Within PBEsol, ScHfInN in P63mc is found to have a shear modulus of 92 GPa and a Young's modulus of 223 GPa.
MnAlSi in I4mm, no. 107 was studied in r2SCAN, where its shear modulus equals 154 GPa and its Young's modulus equals 363 GPa.